{"formula": "clean W(110) surface", "case": "reaction Mo(CO)6 → Mo(CO)5* + CO* at a full inhibitor layer of 3-hexyne (bound by hexyne → C6H9* + ½ H2; 3.4 per nm²), 10 Pa gas pressure, 1.48 nm² cell", "xc": "transition-state theory on optB88-vdW//r2SCAN+rVV10", "remark": "not checked against measurements; a structure isn't fully relaxed; from a constrained structure, not a true saddle; other bonds change too; with estimated vibrations", "log kb (base 10, backward reaction, s⁻¹) at 250 °C": -0.9}
{"formula": "clean Pt(111) surface", "case": "reaction Hf(NMe2)4 → C8H23HfN4* + H* (by C-H scission; Hf(NMe2)4 = tetrakis(dimethylamido)hafnium) at a full inhibitor layer of ethanol (bound by EtOH → C2H5O* + ½ H2; 4.2 per nm²), less one molecule per cell,, 10 Pa gas pressure, 1.67 nm² cell", "xc": "transition-state theory on optB88-vdW//r2SCAN+rVV10", "remark": "not checked against measurements; from a constrained structure, not a true saddle; with estimated vibrations", "log kb (base 10, backward reaction, s⁻¹) at 250 °C": 8.1, "log10 γ (γ = reaction probability per collision) at 250 °C": 0.0}
{"formula": "clean Mo(110) surface", "case": "reaction MoCl5 → MoCl5* (between the inhibitors) at a full inhibitor layer of 1-octanethiol (bound by OctSH → C8H17S* + ½ H2; 5.9 per nm²), less one molecule per cell,, 10 Pa gas pressure, 1.54 nm² cell", "xc": "transition-state theory on r2SCAN+rVV10", "remark": "not checked against measurements; each molecule is taken to wait as the bound ion; from a constrained structure, not a true saddle; the inhibitors move aside, over an unknown barrier; the reference layer relaxed to a lower form; the top may be a constrained point on the way into the layer; with estimated vibrations", "log kb (base 10, backward reaction, s⁻¹) at 400 °C": -15.1, "log10 γ (γ = reaction probability per collision) at 400 °C": -2.1}
{"formula": "bare Ru(0001)", "case": "reaction Ru(chd)(CO)3 → C9H7O3Ru* + H* (by C-H scission; Ru(chd)(CO)3 = tricarbonyl(1,3-cyclohexadiene)ruthenium) at a full inhibitor layer of bis(dimethylamino)dimethylsilane (bound by SiMe2(NMe2)2 → SiC6H17N2* + ½ H2; 1.9 per nm²), 1.57 nm² cell, gas at 10 Pa", "xc": "transition-state theory on r2SCAN+rVV10", "remark": "not checked against measurements; an unconfirmed saddle; no path to this product was searched; the inhibitors move aside, over an unknown barrier; with estimated vibrations", "log kb (base 10, backward reaction, s⁻¹) at 250 °C": -16.6}
{"formula": "amorphous Al2O3 with 7.2 OH per nm²", "case": "reaction [C6H6N]* + WCl5 → Cl* + [C6H6N]WCl4 at a full inhibitor layer of aniline (bound by aniline + OH* → C6H6N* + H2O; 4.5 per nm²), 1.11 nm² cell, gas at 10 Pa", "xc": "transition-state theory on HSE06-D3(BJ)//r2SCAN+rVV10", "remark": "not checked against measurements; one patch of a glass that a learned potential made; the slab has a lower form; the top may be a constrained point on the way into the layer; with estimated vibrations", "log kb (base 10, backward reaction, s⁻¹) at 400 °C": -8.7, "log10 γ (γ = reaction probability per collision) at 400 °C": -20.6}
{"formula": "O-terminated TiN(111) with 1 ML O on the sites of the next N layer and H on 1/3 of the O atoms", "case": "reaction O-H* + HfCl4 → O-HfCl3* + HCl at a full inhibitor layer of trimethoxy(propyl)silane (bound by Si(nPr)(OMe)3 + H* → SiC5H13O2* + CH4O; 1.8 per nm²), 10 Pa gas pressure, 1.62 nm² cell", "xc": "transition-state theory on optB88-vdW//r2SCAN+rVV10", "remark": "not checked against measurements; an unconfirmed saddle; other bonds change too; with estimated vibrations", "log kb (base 10, backward reaction, s⁻¹) at 250 °C": 7.5}
{"formula": "a-SiO2 (4.1 OH/nm²)", "case": "reaction [C4H9O3P]H* + HfI4 → [C4H9O3P]HfI3* + HI at a full inhibitor layer of butylphosphonic acid (bound by BuPO3H2 + OH* → PC4H10O3* + H2O; 3.4 per nm²), 10 Pa gas pressure, 1.45 nm² cell", "xc": "transition-state theory on rev-vdW-DF2//r2SCAN+rVV10", "remark": "not checked against measurements; a chelated product may be lower; one patch of a glass that a learned potential made; the slab has a lower form; with estimated vibrations", "log kb (base 10, backward reaction, s⁻¹) at 250 °C": 10.8, "Arrhenius-form activation energy for release of the gaseous product from the surface at 250 °C [eV]": 0.51, "log10 k_des (k_des in s⁻¹) for the gaseous product at 250 °C": 11.3}
{"formula": "amorphous HfO2 with 6.7 OH per nm²", "case": "reaction O-H* + Si(nPr)(OMe)3 → O-Si(nPr)(OMe)2* + MeOH (Si(nPr)(OMe)3 = trimethoxy(propyl)silane), 1.19 nm² cell, gas at 10 Pa", "xc": "transition-state theory on ωB97M-V//r2SCAN+rVV10", "remark": "r2SCAN+rVV10 missed its lab check on sticking probabilities; one patch of a glass that a learned potential made; other bonds change too", "log kb (base 10, backward reaction, s⁻¹) at 250 °C": 2.6}
{"formula": "bare tetragonal W2N(001), of the β-Mo2N type", "case": "reaction MoO2Cl2 → MoO2Cl* + Cl*, 10 Pa gas pressure, 1.46 nm² cell", "xc": "transition-state theory on rev-vdW-DF2//r2SCAN+rVV10", "remark": "this method missed its lab check on sticking probabilities; a lower path may exist; its electronic state is in doubt; the product is barely a minimum; the slab has a lower form", "log kb (base 10, backward reaction, s⁻¹) at 250 °C": 12.1}
{"formula": "hydroxylated monoclinic ZrO2(-111) with 4.5 bridging OH nm⁻²", "case": "reaction O-H* + Ru(EtCp)2 → O-Ru(EtCp)* + EtCpH (Ru(EtCp)2 = bis(ethylcyclopentadienyl)ruthenium) at a full inhibitor layer of butanethiol (bound by BuSH + OH* → C4H9S* + H2O; 3.0 per nm²), less one molecule per cell,, 10 Pa gas pressure, 1.33 nm² cell", "xc": "transition-state theory on rev-vdW-DF2//r2SCAN+rVV10", "remark": "not checked against measurements; from a constrained structure, not a true saddle; other bonds change too; with estimated vibrations", "log kb (base 10, backward reaction, s⁻¹) at 250 °C": 10.6}
{"formula": "Cu2O(100) with 5.6 bridging OH/nm² (model of native copper oxide)", "case": "reaction [C4H9O3P]H* + Hf(NMe2)4 → [C4H9O3P]Hf(NMe2)3* + HNMe2 (Hf(NMe2)4 = tetrakis(dimethylamido)hafnium) at a full inhibitor layer of butylphosphonic acid (bound by BuPO3H2 + OH* → PC4H10O3* + H2O; 5.6 per nm²), less one molecule per cell,, 10 Pa gas pressure, 1.43 nm² cell", "xc": "transition-state theory on r2SCAN+rVV10", "remark": "not checked against measurements; a higher saddle may lie on the way; a surface atom is drawn up, over an unknown barrier; from a constrained structure, not a true saddle; includes a rearrangement of the surface; its electronic state is in doubt; other bonds change too; the reference layer relaxed to a lower form; the top may be a constrained point on the way into the layer; with estimated vibrations", "log kb (base 10, backward reaction, s⁻¹) at 250 °C": -8.0}
{"formula": "amorphous Si3N4 with surface densities of 4.3 NH2 and 4.3 NH per nm²", "case": "reaction N-H* + HfI4 → N-HfI3* + HI, 10 Pa gas pressure, 1.16 nm² cell", "xc": "transition-state theory on optB88-vdW//r2SCAN+rVV10", "remark": "r2SCAN+rVV10 missed its lab check on sticking probabilities; its edge-sharing tetrahedra may be unusually reactive; one patch of a glass that a learned potential made; other bonds change too; the adsorbed by-product has given its proton to another atom; the slab has a lower form", "log kb (base 10, backward reaction, s⁻¹) at 250 °C": 5.9}
{"formula": "amorphous TiO2 with 4.1 OH per nm²", "case": "reaction O-H* + MoCl5 → O-MoCl4* + HCl, 1.46 nm² cell, gas at 10 Pa", "xc": "transition-state theory on r2SCAN+rVV10", "remark": "this method missed its lab check on sticking probabilities; one patch of a glass that a learned potential made; with estimated vibrations", "log kb (base 10, backward reaction, s⁻¹) at 250 °C": 4.1, "log10 γ (γ = reaction probability per collision) at 250 °C": 0.0}
{"formula": "clean Cu(111) surface", "case": "reaction [C2H4S]H* + RuO4 → [C2H4S]ORuO2(OH)* at a full inhibitor layer of ethanethiol (bound by EtSH → C2H5S* + ½ H2; 6.1 per nm²), 10 Pa gas pressure, 1.48 nm² cell", "xc": "transition-state theory on optB88-vdW//r2SCAN+rVV10", "remark": "not checked against measurements; a product has no bond to the surface, and might desorb; each molecule is taken to wait as the bound ion; other bonds change too; with estimated vibrations", "log kb (base 10, backward reaction, s⁻¹) at 250 °C": -2.7}